Computed values

harmonic transition-state theory on rev-vdW-DF2 gives *RuCl4 → *RuCl3 + *Cl on CO*-precovered Ru(0001), 7.9 CO* nm⁻² (lateral cell area: 1.02 nm²) (remark: this method missed its lab check on clean surfaces' barriers; may be too fast, as any rise to the separated fragments isn't counted) a lg(k_fwd/s⁻¹) at 200 °C of 9.4, a lg(k_fwd/s⁻¹) at 300 °C of 10.1, a lg(k_fwd/s⁻¹) at 400 °C of 10.6 and a log10 of the unblocked reaction probability per gas-surface encounter at 300 °C (no blocking by the layer) of 0.0.
hybrid DFT (HSE06) predicts that Si_Pb in lead zirconium oxide in Pbam (at the 4g position with 4 O nearest neighbors at 2.50 Å on average, using the elemental phases as reservoirs) (remark: a lower state may be missing; not checked against measurements) has an energy of defect formation with the Fermi level at the gap centre of -2.29 eV, a most stable charge state with the Fermi level at midgap of 2 e, a formation energy (charge +2, Fermi level at VBM) of -6.22 eV, a formation energy (charge 0, Fermi level at VBM) of -0.39 eV and a formation energy (charge -2, Fermi level at VBM) of 7.20 eV.
HSE06 on r²SCAN geometries gives V_In at the In core of the Lomer edge dislocation in indium(III) phosphide in F-43m (Burgers vector 1/2⟨110⟩, line along ⟨110⟩, glide plane (001), core structure: 5/7 ring, one defect per 16.7 Å of line) (remark: the same calculation in r2SCAN missed its lab check in Si; may be much too strong, as the cell's other dislocations add to the shear; includes the potential of a charged line, which depends on the cell; the crystal between the cell's cores is strongly sheared; a neighbour fills the vacancy at the core or in the bulk) a defect–dislocation interaction energy, attraction counted as positive, Fermi energy 0.59 eV above the valence band edge of 2.38 eV and a defect–dislocation interaction energy, attraction counted as positive, Fermi energy 0.91 eV above the valence band edge of 2.38 eV.
hybrid DFT (HSE06) predicts that a nearest-neighbor Li_Al–Ti_Al pair in 2H-aluminium nitride (charge -2, spin 1/2, about Cs symmetry, nucleus: N with 2 Al at 1.82 Å, 1 Ti at 1.86 Å and 1 Li at 2.08 Å, 1.86 Å from the atom with the most spin) has a principal component of A(¹⁴N) with the smallest absolute value of -3.25 MHz, a ¹⁴N HFC principal value A_ii (second largest in magnitude) of -3.96 MHz, a largest-magnitude principal value of the ¹⁴N hyperfine tensor of -5.29 MHz and a core-polarization contribution to the ¹⁴N isotropic hyperfine coupling constant of 1.67 MHz.
HSE06-D3(BJ) on r²SCAN+rVV10 geometries gives a bilayer of PtSSe (S-Pt-Se from the bottom) on PtSSe (Se-Pt-S from the bottom) in AcB AcB stacking (site order: bottom to top, uppercase = anion) (remark: not checked against measurements; sensitive to the layer spacing, which this method didn't relax) a ΔE relative to AcB CbA stacking of -104.19 meV per unit cell.
PBEsol on HSE06 geometries predicts that a nearest-neighbor Ca_Y–Ca_Y pair in cubic yttrium(III) oxide in Ia-3 (charge -1, spin 1/2, on the Y site with 6 O at a mean 2.28 Å and the Y site with 6 O at a mean 2.28 Å, about C1 symmetry, nucleus: Y with 6 O at 2.23 to 2.32 Å, 2.32 Å from the atom with the most spin) (remark: this charge is never the stable one; the isotropic part lacks core polarization) has an isotropic HFCC of ⁸⁹Y of 5.72 MHz and a ⁸⁹Y dipolar hyperfine coupling constant T (A∥ = A_iso + 2T) of -0.24 MHz.
RPBE on rescaled rev-vdW-DF2 geometries predicts that substitutional Sc at the Ni site 3.3 Å below the Ni/Si-terminated NiSi(010) surface (c > a > b cell setting) (remark: the same calculation in rev-vdW-DF2 missed its lab check on pure metals; metastable, as a structure with a displaced host atom lies over 1 eV lower) has an E_sub (Sc from Sc(s), Ni to FM Ni(s)) of 1.73 eV and an impurity segregation energy, E(this site) − E(same site type 5.0 Å deep) of -0.20 eV.
rev-vdW-DF2 gives CH2CH2OH adsorbed on Mo(110) precovered with 1.7 C6H6 per nm² (1.75 nm² cell) (remark: this method missed its lab check on clean surfaces) a formation energy referenced to gas-phase CH4, H2O and H2 of 1.11 eV.
DFT-LDA gives a parallel bilayer of CdI2-type ZnBr2 on SnSe2 sliding from AbC AbC to AbC BcA stacking (anion positions in capital letters, lowest plane first, strained to remove the lattice mismatch) (remark: not checked against measurements) a peak shear stress τ_max, sliding from the AbC AbC stacking of 314 MPa.
DFT (r2SCAN) gives an In atom (neighbours O at 2.14, 2.14, 2.15, 2.40 and 2.49 Å; H at 1.80 Å; nearest metal In at 3.16 Å; 1.8 Å from the defect) at an O vacancy holding one H (charge +1; as H on metal; the missing O was bonded to 3 In; nearest metals In at 2.0 Å, In at 2.5 Å, In at 3.2 Å, In at 3.3 Å and Ga at 3.5 Å) in amorphous In-Ga-Zn oxide (In:Ga:Zn = 3:2:1) (remark: such values missed their lab check, which had only other elements; a learned potential made the glass) a C_Q(¹¹⁵In) of -325 MHz and an asymmetry parameter η of the electric field gradient tensor of 0.28.
r²SCAN+rVV10 gives an F atom (in C4F5; bonded to C; one of 4 alike) of reacted hexafluorobutadiene (split into C4F5 (on Hf and O) and F (on Hf)) on fluorinated (001)-oriented m-HfO2 slab with 7.6 bridge-bonded F atoms per nm² (surface concentration Γ = 0.95 nm⁻²) (remark: one of several forms of this termination; the surface is metastable, as it has a lower form; other products may be lower) a bond length d(F-C) of 1.31 angstrom and a vertical distance above the highest heavy atom of the adsorbate-free surface of 3.5 angstrom.
HISS predicts that Sb_La in hexagonal lanthanum(III) oxide in P-3m1 (N↑ − N↓ equivalent to 1 μB at q = -1 and 0 μB at q = -2, higher-lying local minimum at q = -1) (remark: one charge is never the lowest (negative U); such values missed their lab check) has an E(q = -1, R_eq of q = -2) − E(q = -1, R_eq of q = -1) of 1.04 eV, a Huang-Rhys parameter for charge state -1, from the relaxed geometry of charge state -2 of 40, a ħω_eff, charge state q = -1, along the -1/-2 configuration coordinate of 21 meV, an E(q = -2, R_eq of q = -1) − E(q = -2, R_eq of q = -2) of 1.16 eV, a Huang-Rhys parameter for charge state -2, from the relaxed geometry of charge state -1 of 41 and a ħω_eff, charge state q = -2, along the -1/-2 configuration coordinate of 24 meV.
HSE06 at r²SCAN's lattice gives a nearest-neighbor Sc_Si–Si_C pair in 4H-carborundum (4H, q = +4, Cs symmetry) (remark: further local modes may be missing) a ⟨d(Si–C)⟩ over 3 C neighbors of the defect Si of 1.856 angstrom.
ωB97M-V//r²SCAN+rVV10 gives the reaction Hf* + 4 F* + 2 pyridine(g) → Hf vacancy + HfF4(py)2(g) (py = pyridine) at a top Hf atom (originally bonded to 6 F) on amorphous HfOF2 model (A = 1.39 nm² per surface cell) (remark: not checked against measurements; one site of one small amorphous model) an overall reaction energy, normalised to the number of atoms removed of 0.77 eV.
DFT (r2SCAN) gives O bound to the B vacancy in hafnium diboride in P6/mmm (O coordinated by 1 B) an O Bader charge of -1.55 e and an O Bader volume of 9.2 Å3.
LAK on r²SCAN geometries predicts that an O atom (bonded to 4 In at 2.15 to 2.19 Å) in a-InGaO (In:Ga = 3:1) (undefected host, quenched structure no. 6) (remark: such values missed their lab check; a learned potential made the glass) has a nuclear quadrupole coupling constant C_Q of ¹⁷O of -2.08 MHz.